Calculated properties

DFT (r2SCAN) predicts that Nb2AlB6 in P6/mmm has an elongation ratio of the Wulff shape of 1, an ECS flatness of 1.73, a weighted surface energy of the Wulff shape of 1.951 J m-2, a formation energy of a 5 nm nanoparticle of -0.366 eV per atom and a sphericity of the Wulff shape of 0.89.
r2SCAN+rVV10 gives CeAsS in Pnma an elongation ratio of the Wulff shape of 1.01, an ECS flatness of 1.19, a weighted surface energy of the Wulff shape of 0.809 J m-2 and a formation energy of a 5 nm nanoparticle of -1.682 eV per atom.
DFT (r2SCAN) predicts that ZrPd6Zn in P4/mmm has an elongation ratio of the Wulff shape of 1.08, an ECS flatness of 1, a dominant facet family's share of the equilibrium crystal shape (ECS) area of 38 %, a weighted surface energy of the Wulff shape of 1.69 J m-2, a formation energy of a 5 nm nanoparticle of -0.413 eV per atom and a sphericity of the Wulff shape of 0.95.
r2SCAN+rVV10 gives La5TcSn2 in Pnma an elongation ratio of the Wulff shape of 1.06, an ECS flatness of 1.122, a dominant facet family's share of the equilibrium crystal shape (ECS) area of 28 %, a weighted surface energy of the Wulff shape of 0.96 J m-2, a formation energy of a 5 nm nanoparticle of -0.384 eV per atom and a sphericity of the Wulff shape of 0.95.
r2SCAN+rVV10 predicts that intermetallic Y₅Pt₃ in P6₃/mcm, #193 has an elongation ratio of the Wulff shape of 1, an ECS flatness of 1.24, a dominant facet family's share of the equilibrium crystal shape (ECS) area of 29 %, a weighted surface energy of the Wulff shape of 1.278 J m-2, a formation energy of a 5 nm nanoparticle of -0.794 eV per atom and a sphericity of the Wulff shape of 0.97.
r2SCAN+rVV10 gives lautite (CuAsS) in Pnma, #62 an elongation ratio of the Wulff shape of 1.04, an ECS flatness of 1.08, a dominant facet family's share of the equilibrium crystal shape (ECS) area of 19 %, a weighted surface energy of the Wulff shape of 0.629 J m-2, a formation energy of a 5 nm nanoparticle of -0.142 eV per atom and a sphericity of the Wulff shape of 0.96.
DFT (r2SCAN) predicts that sodium scandium sulfide (NaSc₃S₄) in P6₃/mmc, #194 has an elongation ratio of the Wulff shape of 1, an ECS flatness of 1.253, a weighted surface energy of the Wulff shape of 0.81 J m-2, a formation energy of a 5 nm nanoparticle of -1.929 eV per atom and a sphericity of the Wulff shape of 0.92.
DFT (r2SCAN) gives yttrium scandium oxide (YSc₃O₆) in Ia-3, #206 an elongation ratio of the Wulff shape of 1, an ECS flatness of 1, a dominant facet family's share of the equilibrium crystal shape (ECS) area of 100 %, a weighted surface energy of the Wulff shape of 1.072 J m-2, a formation energy of a 5 nm nanoparticle of -3.710 eV per atom and a sphericity of the Wulff shape of 0.85.
DFT (r2SCAN) predicts that Tb₃B₂N₄ in Immm, #71 has an elongation ratio of the Wulff shape of 1.28, an ECS flatness of 1.123, a dominant facet family's share of the equilibrium crystal shape (ECS) area of 30 %, a weighted surface energy of the Wulff shape of 1.65 J m-2, a formation energy of a 5 nm nanoparticle of -1.478 eV per atom and a sphericity of the Wulff shape of 0.92.
DFT (r2SCAN) gives intermetallic MnCoGa in I4mm, #107 an elongation ratio of the Wulff shape of 1, an ECS flatness of 1.049, a dominant facet family's share of the equilibrium crystal shape (ECS) area of 39 %, a weighted surface energy of the Wulff shape of 1.67 J m-2, a formation energy of a 5 nm nanoparticle of -0.083 eV per atom and a sphericity of the Wulff shape of 0.92.
DFT (r2SCAN) predicts that SrNi4O8 in R-3m has an elongation ratio of the Wulff shape of 1, an ECS flatness of 1.16, a weighted surface energy of the Wulff shape of 0.871 J m-2 and a formation energy of a 5 nm nanoparticle of -1.287 eV per atom.
r2SCAN+rVV10 predicts that intermetallic Li₃MgPt₂ in Pmm2, #25 has an elongation ratio of the Wulff shape of 1, an ECS flatness of 1.396, a dominant facet family's share of the equilibrium crystal shape (ECS) area of 32 %, a weighted surface energy of the Wulff shape of 1.05 J m-2, a formation energy of a 5 nm nanoparticle of -0.415 eV per atom and a sphericity of the Wulff shape of 0.92.
r2SCAN+rVV10 gives intermetallic Li₅Sr₃Cd₂ in P4/mbm, #127 an elongation ratio of the Wulff shape of 1.06, an ECS flatness of 1, a dominant facet family's share of the equilibrium crystal shape (ECS) area of 22 %, a weighted surface energy of the Wulff shape of 0.56 J m-2, a formation energy of a 5 nm nanoparticle of 0.008 eV per atom and a sphericity of the Wulff shape of 0.96.
DFT (r2SCAN) gives Mg₂Ge₃O₈ in C2/m, #12 an elongation ratio of the Wulff shape of 1.1, an ECS flatness of 1.231, a dominant facet family's share of the equilibrium crystal shape (ECS) area of 39 %, a weighted surface energy of the Wulff shape of 1.06 J m-2, a formation energy of a 5 nm nanoparticle of -2.099 eV per atom and a sphericity of the Wulff shape of 0.90.
r2SCAN+rVV10 gives intermetallic NdAgGa₃ in I4mm, #107 an elongation ratio of the Wulff shape of 1.21, an ECS flatness of 1, a weighted surface energy of the Wulff shape of 1.18 J m-2, a formation energy of a 5 nm nanoparticle of -0.323 eV per atom, a sphericity of the Wulff shape of 0.93 and a relative area of the {001} form in the equilibrium morphology of 6.7 %.
r2SCAN+rVV10 gives thallium samarium telluride (TlSmTe₂) in R-3m, #166 an elongation ratio of the Wulff shape of 1, an ECS flatness of 1.49, a dominant facet family's share of the equilibrium crystal shape (ECS) area of 55 %, a weighted surface energy of the Wulff shape of 0.41 J m-2, a formation energy of a 5 nm nanoparticle of -1.127 eV per atom and a sphericity of the Wulff shape of 0.862.
DFT (r2SCAN) predicts that intermetallic Ta₆Mo₅Pt in Immm, #71 has an elongation ratio of the Wulff shape of 1.01, an ECS flatness of 1.02, a dominant facet family's share of the equilibrium crystal shape (ECS) area of 32 %, a weighted surface energy of the Wulff shape of 2.98 J m-2, a formation energy of a 5 nm nanoparticle of 0.078 eV per atom and a sphericity of the Wulff shape of 0.95.
DFT (r2SCAN) predicts that V₂BN in Cmcm, #63 has an elongation ratio of the Wulff shape of 1.01, an ECS flatness of 1.408, a weighted surface energy of the Wulff shape of 1.92 J m-2 and a formation energy of a 5 nm nanoparticle of -0.941 eV per atom.
r2SCAN+rVV10 gives intermetallic Ba₂In in Pnma, #62 an elongation ratio of the Wulff shape of 1.1, an ECS flatness of 1.047, a dominant facet family's share of the equilibrium crystal shape (ECS) area of 23 %, a weighted surface energy of the Wulff shape of 0.53 J m-2, a formation energy of a 5 nm nanoparticle of -0.255 eV per atom and a sphericity of the Wulff shape of 0.96.
r2SCAN+D4 gives tantalum platinum sulfide (Ta₂PtS₇) in C2/m, #12 an elongation ratio of the Wulff shape of 1.53, an ECS flatness of 3.05, a dominant facet family's share of the equilibrium crystal shape (ECS) area of 65 %, a weighted surface energy of the Wulff shape of 0.28 J m-2, a formation energy of a 5 nm nanoparticle of -0.804 eV per atom and a sphericity of the Wulff shape of 0.66.
r2SCAN+rVV10 predicts that intermetallic Li₄Mg in R-3m, #166 has an elongation ratio of the Wulff shape of 1, an ECS flatness of 1.069, a dominant facet family's share of the equilibrium crystal shape (ECS) area of 38 %, a weighted surface energy of the Wulff shape of 0.60 J m-2, a formation energy of a 5 nm nanoparticle of 0.089 eV per atom and a sphericity of the Wulff shape of 0.95.
r2SCAN+rVV10 gives Hf2CN in R-3m an elongation ratio of the Wulff shape of 1, an ECS flatness of 1.006, a dominant facet family's share of the equilibrium crystal shape (ECS) area of 98 %, a weighted surface energy of the Wulff shape of 2.05 J m-2, a formation energy of a 5 nm nanoparticle of -1.395 eV per atom and a sphericity of the Wulff shape of 0.81.
DFT (r2SCAN) gives titanium gallium silicide (Ti₆GaSi) in P-6m2, #187 an elongation ratio of the Wulff shape of 1.05, an ECS flatness of 1, a weighted surface energy of the Wulff shape of 2.08 J m-2, a formation energy of a 5 nm nanoparticle of -0.158 eV per atom and a sphericity of the Wulff shape of 0.96.
r2SCAN+rVV10 gives LiEu2Al in P4/mmm an elongation ratio of the Wulff shape of 1, an ECS flatness of 1.28, a dominant facet family's share of the equilibrium crystal shape (ECS) area of 26 %, a weighted surface energy of the Wulff shape of 0.75 J m-2, a formation energy of a 5 nm nanoparticle of 0.031 eV per atom and a sphericity of the Wulff shape of 0.93.